Simulation summary

Calculations on a Cr-for-Mo substitution (site 1 of 2) in C7 Mo2 Nb1 Ta4 (No. 8) (1-in-6 replacement) with PBEsol+DMFT yield a largest paramagnetic-state d-shell local moment at long times of 1.791 μB and a largest unscreened (instantaneous) d-shell local moment of 2.501 μB.